First-principles data

crystal & symmetry & case & method & remark & result \\
\hline
monoclinic HfO2 & P21/c & Mg on Hf's site next to interstitial Cu, charge 0, spin 1/2, about C1 symmetry, nucleus: O with 1 Cu at 1.90 Å, 2 Hf at 2.08 to 2.16 Å and 1 Mg at 2.27 Å, 1.9 Å from the atom with the most spin & hybrid DFT (HSE06) & - & isotropic hyperfine parameter a for ¹⁷O -34.9 MHz; ¹⁷O anisotropic hfi parameter (A∥ − a)/2 -16.1 MHz; nuclear quadrupole coupling constant of ¹⁷O -3.41 MHz; nuclear quadrupole coupling asymmetry η 0.13; ∫(ρ↑ − ρ↓) dV over the atom's Voronoi cell 0.089 electrons; s contribution to the site's PAW-sphere spin magnetisation 0.005 electrons \\
monoclinic ZrO2 & P21/c & Ta on Zr's site next to a vacancy of O, charge 0, spin 1/2, on the O site with 4 Zr at a mean 2.21 Å, about C1 symmetry, nucleus: O with 3 Zr at 2.16 to 2.27 Å and 1 Ta at 2.22 Å, 2.22 Å from the atom with the most spin & r²SCAN on HSE06 geometries & in a test radical the isotropic part was over 25% off the all-electron value & isotropic hyperfine parameter a for ¹⁷O -3.44 MHz; ¹⁷O anisotropic hfi parameter (A∥ − a)/2 -2.75 MHz \\
monoclinic Ga2O3 & - & pair made of a lithium interstitial defect and substitutional iron on the gallium site, charge +1, spin 5/2, on the Ga site with 6 O at a mean 2.00 Å, about C1 symmetry, nucleus: O with 1 Li at 1.83 Å, 2 Ga at 1.87 to 2.04 Å and 1 Fe at 2.00 Å, 2.0 Å from the atom with the most spin & r²SCAN on HSE06 geometries & in a test radical the isotropic part was over 25% off the all-electron value & isotropic hyperfine parameter a for ¹⁷O -14.8 MHz; ¹⁷O anisotropic hfi parameter (A∥ − a)/2 -2.42 MHz \\
sapphire (Al2O3) & - & substitutional lead on the aluminum site, charge 0, spin 1/2, about C3 symmetry, nucleus: O with 3 Al at 1.81 to 1.94 Å and 1 Pb at 2.10 Å, 2.1 Å from the atom with the most spin, mean of 3 alike & DD-PBE0 on HSE06 geometries & - & isotropic hyperfine parameter a for ¹⁷O -97.7 MHz; ¹⁷O anisotropic hfi parameter (A∥ − a)/2 -28.0 MHz; nuclear quadrupole coupling constant of ¹⁷O 1.98 MHz; ∫(ρ↑ − ρ↓) dV over the atom's Voronoi cell 0.155 electrons \\